Simulation summary

monoclinic Fe2GeI8 (space group No. 12) was studied in r2SCAN+U+rVV10, where its NN Fe–I separation equals 2.51 Å and its NN Ge–I separation equals 2.98 Å.

monoclinic Cs3Nd2HoO6 (space group No. 12) was studied in r2SCAN, where its NN Ho–O separation equals 2.32 Å, its NN Nd–O separation equals 2.43 Å and its NN Cs–O separation equals 3.07 Å.

orthorhombic BaLaMnSe3 (space group No. 63) was studied in r2SCAN+rVV10, where its NN Mn–Se separation equals 2.50 Å, its NN La–Se separation equals 2.97 Å and its NN Ba–Se separation equals 3.25 Å.

Within r2SCAN, MgZrZn6 (space group Amm2) is found to have a minimum Zn–Zn interatomic distance of 2.61 Å, a NN Zr–Zn separation of 2.80 Å and a NN Mg–Zn separation of 2.81 Å.

Within r2SCAN, rhombohedral Y2Ru3Ga (space group No. 166) is found to have a NN Ru–Ga separation of 2.64 Å and a NN Y–Ru separation of 3.09 Å.

YSn3 (space group I4/mmm) was studied in r2SCAN, where its minimum Sn–Sn interatomic distance equals 3.14 Å and its NN Y–Sn separation equals 3.14 Å.

Within r2SCAN, tetragonal Ta2CrRu (space group No. 123) is found to have a NN Ta–Cr separation of 2.70 Å and a NN Ta–Ru separation of 2.70 Å.

orthorhombic Sn3TeS2 (space group No. 71) was studied in r2SCAN+rVV10, where its NN Sn–S separation equals 2.88 Å and its NN Sn–Te separation equals 3.01 Å.

Within r2SCAN, tetragonal Ca2YSn9 (space group No. 123) is found to have a minimum Sn–Sn interatomic distance of 3.32 Å, a NN Ca–Sn separation of 3.33 Å and a NN Y–Sn separation of 3.33 Å.

Within r2SCAN, monoclinic Hf2Pd6Au (space group No. 12) is found to have a NN Hf–Pd separation of 2.74 Å, a minimum Pd–Pd interatomic distance of 2.78 Å and a NN Pd–Au separation of 2.81 Å.

Within r2SCAN+rVV10, rhombohedral Rb3Sc3HfS8 (space group No. 166) is found to have a NN Hf–S separation of 2.56 Å, a NN Sc–S separation of 2.59 Å and a NN Rb–S separation of 3.26 Å.

Within r2SCAN+rVV10, triclinic C6H26N4O10S2 (space group No. 2) is found to have a NN H–O separation of 0.98 Å, a NN H–N separation of 1.03 Å, a NN C–H separation of 1.09 Å and a NN O–S separation of 1.47 Å.